Computed values

[vdW-DF-cx] SbTe₂ (P3̄m1): crystal density = 6.72 g/cm³, E_compound − E_competing phases = 53 meV per atom, DOS at the Fermi level = 0.65 per eV per atom
[r2SCAN+rVV10] elpasolite Cs₂NaSbCl₆: electron effective mass for density of states calculations = 1.63 m_e, hole density-of-states effective mass = 8.38 m_e, minimum energy separation to the next conduction band for states near the CBM = 0.71 eV, smallest principal value of the conduction-band effective mass tensor = 0.63 m_e, largest principal value of the conduction-band effective mass tensor = 0.63 m_e, splitting between the spin-up and spin-down conduction band minima = 0.00 eV
[r2SCAN+rVV10] potassium strontium orthovanadate (Pnma): crystal density = 3.79 g/cm³, E_compound − E_competing phases = -41 meV per atom, E_coh per atom = 5.66 eV per atom
[PET-MAD scaled to r2SCAN, in a cluster expansion on structures that the potential relaxed and DFT didn't] PtInGe (P4/nmm), pair: Ge In: DFT-scaled disordering temperature from a machine-learning potential's cluster expansion = 560 K, onset temperature of the fully disordered phase (DFT-scaled ML-potential cluster expansion) = 570 K, antisite defect fraction x_AS(1000 K) from a DFT-scaled MLFF cluster expansion = 50 %, energy of ordering from an MLFF-trained cluster expansion scaled to density functional theory = 23 meV per atom
[r2SCAN+D4] antimony trichloride difluoride (I4̄) (remark: or more): hole effective mass in the lightest direction = 50.00 m_e, maximum eigenvalue of the hole effective-mass tensor = 50 m_e
[r2SCAN] Li₂Ni₂Si (R3̄m): modulus of rigidity (G) = 63 GPa, modulus of elasticity = 147 GPa
[HSE06] ZnBe₂S₃ (Fdd2): N_v*K* for holes (HSE06) = 1.6, HSE06 hole effective mass along the lightest direction = 0.55 m_e, HSE06 hole effective mass along the heaviest direction = 1.59 m_e, HSE06 minimum direct VB1–VB2 splitting near the VBM = 0.00 eV, assured hole Fermi surface complexity factor (HSE06) = 1.6, assured hole DOS mass m_dh calculated with the HSE06 hybrid functional = 1.12 m_e
[r2SCAN, quasi-harmonic to first order] NaSrCu (Cmcm): mean linear thermal expansion coefficient at room temperature from r2SCAN = 29.5 10⁻⁶/K, α_a (300 K, r2SCAN) = 12.5 10⁻⁶/K, linear thermal expansion coefficient along the b axis at room temperature (r2SCAN) = 61.9 10⁻⁶/K, α_c (300 K, r²SCAN) = 14.0 10⁻⁶/K